Computed values

Within WC, a (11-20) film of CdZnS2 (about 8 Å thick (on the ordered crystal's own axes), with Te for the outermost S) is found to have an ionization energy of 5.83 eV.